r2SCAN with HSE06 band edges gives Ni on the Ti site (Ni_{Ti}) in tetragonal perovskite BaTiO3 (remark: the perfect host is probably unstable at 0 K; less sure for a partly filled d or f shell; the host's gap is unsure; this method missed its lab check) a charge-state transition level (0/−2) referenced to the VBM of 0.98 eV and a charge-state transition level (0/−2) under the CBM of 2.33 eV.
B3LYP-D4/C-PCM gives the aqueous oxidation of the Si-Si bond of SiH(SiH3)2-SiH3 (a cluster model of silicon) by H2O2 with F⁻ (3 additional explicit water molecules, 1 M preassociated etchant, stepwise oxidation) (remark: this method missed its lab check) a Gibbs free energy rise ΔG (25 °C, between the two barrier-defining points of ωB97M-V) of 105.4 kJ/mol.
r2SCAN+rVV10 predicts that the reaction thiophene → C4H3S* + H* (by C-H scission, with the H going to the surface's N) on clean TiN (100) facet (1.16 nm² periodic slab model) (remark: its electronic state is in doubt) has a Bader partial charge on the reacting Ti atom in the transition-state structure of 1.88 e, a Bader partial charge on the reacting N atom in the transition-state structure of -1.74 e, a Bader partial charge on the reacting C atom in the transition-state structure of -0.53 e and a Bader partial charge on the reacting H atom in the transition-state structure of 0.34 e.
HSE06 on r2SCAN geometries predicts that a Zn atom (bonded to 4 O at 1.86 to 2.11 Å) in amorphous InGaZnO_x (In/Ga/Zn molar ratio 1/3/6) (quenched, defect-free, sample ID 1) (remark: such values missed their lab check; a learned potential made the glass) has a ⁶⁷Zn NMR quadrupolar coupling parameter C_Q of 27.9 MHz.
transition-state theory on ωB97M-V//r2SCAN+rVV10 gives a full inhibitor layer of aniline (bound by aniline → aniline*) on amorphous Al2O3 with 7.2 F per nm² (1.11 nm² cell, 0.9 molecules per nm²) (remark: r2SCAN+rVV10 missed its lab check on layers' densities and losses; one more molecule would fit; one patch of a glass that a learned potential made; the slab has a lower form) a log10 of the rate constant for non-dissociative desorption in s⁻¹ at 150 °C of -5.3, a log10 of the rate constant for non-dissociative desorption in s⁻¹ at 250 °C of -0.8, a log10 of the rate constant for non-dissociative desorption in s⁻¹ at 350 °C of 2.2 and a log10 of the rate constant for non-dissociative desorption in s⁻¹ at 450 °C of 4.4.
GGA-PBEsol predicts that Ru_2 cluster adsorbed on Ta(110) (best structure from the search, no reaction with the substrate) (remark: the same calculation in r2SCAN+rVV10 missed its lab check) has an average adatom–adatom binding energy per atom of the cluster, isolated-adatom reference (positive = attractive) of -0.10 eV, an E_(N−1) + E1 − EN (adsorbed clusters and isolated adatom) of -0.20 eV, an energy per atom relative to the bulk metal of 0.14 eV and a binding energy per atom relative to free atoms (positive = bound) of 7.63 eV.
r2SCAN+rVV10 predicts that an isolated slab with 2 metal-atom layers built from bulk ferroelectric Pca21 HfO2 in the (111) orientation (c-axis polarization, 45 Å² cell, 4 H2O added to each surface, 1 H⁺ relocated from the positively poled to the negatively poled surface) (remark: not checked against measurements) has a surface stress σs parallel to the 7.11 Å side of the cell (+ tensile, − compressive) of 0.88 N/m, a transverse surface stress (90° to the 7.11 Å cell axis, tensile > 0) of 0.70 N/m and an unsigned shear surface stress along the cell's 7.11 Å side of 0.12 N/m.
ωB97M-V//PBE0-D3(BJ) gives the gas-phase reaction Sb(SH)3 → Sb(SH)2 + SH (remark: not checked against measurements) a BDE at 298 K of 247.4 kJ/mol, a reaction free energy at 298 K and 1 bar of 203 kJ/mol, a reaction free energy at 500 K and 1 bar of 173 kJ/mol and a reaction free energy at 700 K and 1 bar of 143 kJ/mol.
ωB97M-V//ωB97X-D3(BJ) gives the gas-phase dissociative ionization e⁻ + BCl3(NHMe2) → BCl2(NHMe2) + Cl⁺ + 2 e⁻ (remark: not checked against measurements) a thermodynamic threshold (T = 0 K) of 18.07 eV.
GGA-PBEsol predicts that the polar Pca2₁ phase of Hf0.5Zr0.5O2 with 6.25 cat.% La and compensating vacancies on 1.56% of O sites ((111) growth plane, 0% biaxial strain, disorder represented by a single quasi-random Hf15Zr15La2O63 supercell) (remark: not checked against measurements) has a mean static k value at fixed strain of 25.2, a static dielectric constant normal to the film at fixed strain of 25.3, a direction-averaged optical permittivity of 5.29, an εa at fixed strain (static, long axis) of 22.2, an ε22^S (static) of 26.9 and a static relative permittivity εr along the polar c-axis at constant strain of 26.6.
r²SCAN gives RuAl intermetallic in Pm-3m, No. 221 (shear plane (123), shear direction [-1-11], remaining stresses zero) a strain perpendicular to the slip plane at a shear strain of 1.4% of 0.1 %, a strain perpendicular to the slip plane at a shear strain of 3.5% of 0.3 %, a strain perpendicular to the slip plane at a shear strain of 7% of 0.7 %, a strain perpendicular to the slip plane at a shear strain of 10.5% of 1.2 %, a strain perpendicular to the slip plane at a shear strain of 14% of 1.8 % and a strain perpendicular to the slip plane at a shear strain of 17.5% of 2.4 %.
HSE06 on r2SCAN+rVV10 geometries predicts that an isolated slab with 7 metal-atom layers built from bulk ferroelectric Pca21 ZrO2 in the (011) orientation (without surface passivation, polar axis along [001]) (remark: this method missed its lab check; it may have no barrier to the lower form; only metastable; the k-mesh can miss a band edge) has an ionization energy from the bulk VBM at the positive polar surface of 6.05 eV and a bulk-based ionization potential (IP) of the negative polar face of 7.83 eV.
transition-state theory on optB88-vdW//r2SCAN+rVV10 predicts that SiCl4 adsorbed on amorphous SiO2 with 4.1 OH per nm² (1.45 nm² cell) (remark: not checked against measurements; one patch of a glass that a learned potential made; the reference surface relaxed to a lower form; the slab has a lower form) has an Arrhenius Ea for molecular desorption at 250 °C of 0.67 eV, a log10 of the rate constant for non-dissociative desorption in s⁻¹ at 150 °C of 7.7, a log10 of the rate constant for non-dissociative desorption in s⁻¹ at 250 °C of 9.3, a log10 of the rate constant for non-dissociative desorption in s⁻¹ at 350 °C of 10.3 and a log10 of the rate constant for non-dissociative desorption in s⁻¹ at 450 °C of 11.0.
LAK on r2SCAN geometries predicts that a Zn atom (neighbours O at 1.92, 2.00, 2.01 and 2.02 Å; nearest metal Zn at 2.86 Å; 3.33 Å from the defect) at an O vacancy (charge +2; the missing O was bonded to 1 In, 1 Ga and 1 Zn; nearest metals Zn at 2.4 Å, Ga at 2.7 Å, In at 2.8 Å, Zn at 3.2 Å and Zn at 3.3 Å) in amorphous InGaZnO_x (In/Ga/Zn molar ratio 5/1/6) (remark: such values missed their lab check; a learned potential made the glass) has a ⁶⁷Zn NMR quadrupolar coupling parameter C_Q of 23.2 MHz and an electric field gradient asymmetry parameter of 0.28.
HSE06 + Boltzmann transport with a constant relaxation time predicts that the titanium platinum silicide TiPtSi in Pnma, No. 62 (r2SCAN-relaxed structure, b < a < c) (remark: the same calculation in r2SCAN missed its lab check on Hall coefficients for a constant mean free path; a component's sign depends on the scattering that is assumed) has an ordinary RH at 295 K (H ∥ a, low-field limit, negative if electron-like) of -37.1 ×10⁻¹⁰ m³/C, a normal Hall coefficient at 295 K (low field along b, negative for n-type conduction) of 56.7 ×10⁻¹⁰ m³/C, an ordinary part of the weak-field Hall coefficient at 295 K for H//c (RH < 0 if electron-like) of -11.5 ×10⁻¹⁰ m³/C and an ordinary Hall coefficient R0 in the weak-field limit at 295 K, averaged over directions (negative for electron-like carriers) of 2.73 ×10⁻¹⁰ m³/C.
HSE06 on r2SCAN geometries gives the (0001) I1 intrinsic stacking fault in aluminum nitride AlN in P63mc, No. 186 (at a hole carrier density nh of 10×10^20 cm^-3) (remark: not checked against measurements; the cell has little or no gap) a planar fault energy of 119 mJ/m².